crystal  case  method  remark  ETS vs. neutral site + free H atom [eV]  EFS relative to neutral site + free H atom [eV]
near-interface oxygen vacancy in a-Al2O3/a-SiO2  0.9 Å into the amorphous SiO2 from interface 1, total charge 0, reaction: Si-Si + a free H atom → Si• + H-Si, or a bridge of H  r²SCAN+rVV10  one path at one site in one model; not checked against measurements  -0.14  -0.52